Computed values

Q: What does r2SCAN ΔSCF on r2SCAN+rVV10 geometries give for a surface Ga atom (bonded to 5 O; 4.4 Å below the adsorbate-free surface's top heavy atom) beside intact adsorbed AlMe2Cl on InGaZnO4 (amorphous, 6.9 surface OH per nm²) (at a coverage of 0.86/nm²) (remark: its lab check passed, but had no case like this; one small patch, and a learned potential made the glass; the surface is metastable, as it has a lower form; its calibration, in a metal, may not carry over; a bond of the surface opens)?
A: The core-level Ga 2p3/2 binding energy (from the vacuum level of the adsorbate-free surface, calibrated to one measured line) is 1122.01 eV.